Simulation summary

When N substituting for As at the Al0.25Ga0.75As/GaAs(001) heterointerface (1.56×10¹⁴ atoms/cm²) is calculated with DFT-HSE06, the segregation energy (from the interior of GaAs) is -0.34 eV, the segregation energy (from the interior of Al0.25Ga0.75As) is -0.01 eV, the partition energy (inside Al0.25Ga0.75As less inside GaAs) is -0.33 eV and the shift of the band offsets (Al0.25Ga0.75As less GaAs) is 0.05 eV.

We ran DFT-HSE06 on Zn in place of Ga at the interface of Pt(311) on GaN(10-10) (2.02×10¹⁴ per cm²) (remark: the reference site may not be converged; this method puts another site lower; an idealized interface; the same calculation in r2SCAN failed its lab check on Si and Ge) and found that its segregation energy (from the interior of GaN) is -1.60 eV.

When S substituting for N at the Al0.25Ga0.75N/GaN(0001) heterointerface (2.85×10¹⁴ atoms/cm²) is calculated with DFT-HSE06, the segregation energy (from the interior of GaN) is -0.03 eV, the segregation energy (from the interior of Al0.25Ga0.75N) is -0.12 eV and the partition energy (inside Al0.25Ga0.75N less inside GaN) is 0.10 eV.

When NiSi2(111)/Si(111) interface (type B) with Y substituted for Ni (1.95×10¹⁴ atoms/cm²) is calculated with DFT-r2SCAN (remark: another sort of site lies lower; a lone dopant may differ; an idealized interface; this method failed its lab check), the segregation energy (from the interior of NiSi2) is -2.99 eV.

We ran DFT-r2SCAN on C54-TiSi2(311)/Si(111) interface with Ni substituted for Ti (1.3×10¹⁴ atoms/cm²) (remark: another sort of site lies lower; the contact is strongly strained; an idealized interface; this method failed its lab check) and found that its segregation energy (from the interior of C54-TiSi2) is -1.56 eV.

We ran DFT-r2SCAN on Bi substituting for Si at the TiSi(101)/Si(001) interface (1.69×10¹⁴ atoms/cm²) (remark: a nearly equal site gives another shift; an idealized interface; this method failed its lab check) and found that its segregation energy (from the interior of Si) is -0.78 eV, its segregation energy (from the interior of TiSi) is -2.11 eV, its partition energy (inside TiSi less inside Si) is 1.33 eV and its shift of the electron barrier (doped less clean) is -0.31 eV.

We ran DFT-r2SCAN on Br as an interstitial at the interface of Si0.75Ge0.25 on Si(001) (0.84×10¹⁴ per cm²) (remark: the alloy is an ordered stand-in) and found that its segregation energy (from the interior of Si) is -0.04 eV and its segregation energy (from the interior of Si0.75Ge0.25) is 0.03 eV.

When substitutional N on the O site at the Au(001)/β-Ga2O3(100) interface (2.83×10¹⁴ atoms/cm²) is calculated with DFT-HSE06 (remark: an idealized interface; the same calculation in r2SCAN failed its lab check on Si and Ge), the segregation energy (from the interior of β-Ga2O3) is -1.49 eV and the shift of the electron barrier (doped less clean) is 0.68 eV.

When abrupt SiO2/Si(110) interface containing interstitial fluorine (0.8×10¹⁴ atoms/cm²) is calculated with DFT-r2SCAN (remark: another sort of site lies lower; an idealized interface; this method failed its lab check), the segregation energy (from the interior of Si) is -1.33 eV and the potential step from the dopant (rise of SiO2's bands against Si's) is 0.13 eV.

We ran DFT-r2SCAN on In in place of Si at the interface of NiSi(100) on Si(111) (0.65×10¹⁴ per cm²) (remark: the contact is strongly strained; the reference site may not be converged; an idealized interface; this method failed its lab check) and found that its segregation energy (from the interior of Si) is -1.16 eV and its segregation energy (from the interior of NiSi) is -0.78 eV.

When Bi substituting for As at the Al0.25Ga0.75As/GaAs(001) heterointerface (1.56×10¹⁴ atoms/cm²) is calculated with DFT-r2SCAN, the segregation energy (from the interior of GaAs) is 0.00 eV, the segregation energy (from the interior of Al0.25Ga0.75As) is -0.10 eV, the partition energy (inside Al0.25Ga0.75As less inside GaAs) is 0.10 eV and the shift of the band offsets (Al0.25Ga0.75As less GaAs) is 0.00 eV.

When Bi substituting for Si at the NiSi(212)/Si(001) interface (1.69×10¹⁴ atoms/cm²) is calculated with DFT-r2SCAN (remark: the contact is strongly strained; the reference site may not be converged; a lone dopant may differ; an idealized interface; this method failed its lab check), the segregation energy (from the interior of Si) is -1.04 eV, the segregation energy (from the interior of NiSi) is -1.83 eV and the partition energy (inside NiSi less inside Si) is 0.80 eV.

When C in place of Si at the interface of ScSi(010) on Si(001) (0.42×10¹⁴ per cm²) is calculated with DFT-r2SCAN (remark: another sort of site lies lower; an idealized interface; this method failed its lab check), the segregation energy (from the interior of Si) is -0.40 eV and the segregation energy (from the interior of ScSi) is -1.33 eV.

When CoSi2(001)/Si(001) interface with 1/2 ML of Co and C substituted for Si (0.84×10¹⁴ atoms/cm²) is calculated with DFT-r2SCAN (remark: another sort of site lies lower; the contact is strongly strained; an idealized interface; this method failed its lab check), the segregation energy (from the interior of Si) is -0.10 eV and the segregation energy (from the interior of CoSi2) is -2.26 eV.

We ran DFT-r2SCAN on P substituting for Si at the Er3Si5(11-21)/Si(001) interface (0.42×10¹⁴ atoms/cm²) (remark: the reference site may not be converged; an idealized interface; this method failed its lab check) and found that its segregation energy (from the interior of Si) is -1.09 eV and its segregation energy (from the interior of Er3Si5) is -0.51 eV.

We ran DFT-HSE06 on O interstitial at the PtSi(110)/Si(111) interface (1.3×10¹⁴ atoms/cm²) (remark: another sort of site lies lower; a lone dopant may differ; an idealized interface; the same calculation in r2SCAN failed its lab check) and found that its segregation energy (from the interior of Si) is -1.02 eV, its segregation energy (from the interior of PtSi) is -3.18 eV, its partition energy (inside PtSi less inside Si) is 2.16 eV and its shift of the electron barrier (doped less clean) is -0.08 eV.

We ran DFT-HSE06 on Al-for-Si substitution at the TiSi2(311)/Si(111) interface, TiSi2 in the C54 phase (1.3×10¹⁴ atoms/cm²) (remark: the contact is strongly strained; the reference site may not be converged; an idealized interface; the same calculation in r2SCAN failed its lab check) and found that its segregation energy (from the interior of Si) is -1.55 eV, its segregation energy (from the interior of C54-TiSi2) is -0.55 eV and its partition energy (inside C54-TiSi2 less inside Si) is -1.00 eV.

We ran DFT-r2SCAN on Ge replacing Si at the interface between Si(110) and SiO2, abrupt interface structure (1.59×10¹⁴ atoms/cm²) (remark: an idealized interface; this method failed its lab check) and found that its segregation energy (from the interior of Si) is -0.05 eV and its potential step from the dopant (rise of SiO2's bands against Si's) is -0.02 eV.

When Ag(111)/Si(111) interface with Ga on the Si site (0.65×10¹⁴ atoms/cm²) is calculated with DFT-r2SCAN (remark: another sort of site lies lower; an idealized interface; this method failed its lab check), the segregation energy (from the interior of Si) is -0.56 eV and the shift of the electron barrier (doped less clean) is -0.01 eV.

When silver contact on GaAs, Ag(110)/GaAs(110), with oxygen on the arsenic site at the interface (0.73×10¹⁴ atoms/cm²) is calculated with DFT-r2SCAN (remark: an idealized interface; this method failed its lab check on Si and Ge), the segregation energy (from the interior of GaAs) is -1.36 eV and the shift of the electron barrier (doped less clean) is -0.06 eV.

We ran DFT-HSE06 on interfacial tellurium impurity on silicon lattice sites, CoSi2(001) on Si(001), sevenfold interface (1.69×10¹⁴ atoms/cm²) (remark: the contact is strongly strained; a lone dopant may differ; an idealized interface; the same calculation in r2SCAN failed its lab check) and found that its segregation energy (from the interior of Si) is -1.41 eV and its segregation energy (from the interior of CoSi2) is -1.12 eV.

We ran DFT-r2SCAN on TiN(001)/Si(001) interface with S substituted for Si (1.35×10¹⁴ atoms/cm²) (remark: a lone dopant may differ; an idealized interface; this method failed its lab check) and found that its segregation energy (from the interior of Si) is -3.21 eV and its shift of the electron barrier (doped less clean) is 0.04 eV.

When Mg in place of Ge or Si at the interface of Ge on Si(001) (1.69×10¹⁴ per cm²) is calculated with DFT-HSE06, the segregation energy (from the interior of Si) is -0.99 eV, the segregation energy (from the interior of Ge) is 0.07 eV and the partition energy (inside Ge less inside Si) is -1.07 eV.

When Se_Ge at the GaAs/Ge(001) heterointerface (1.55×10¹⁴ atoms/cm²) is calculated with DFT-r2SCAN, the segregation energy (from the interior of Ge) is -0.37 eV and the shift of the band offsets (GaAs less Ge) is 0.37 eV.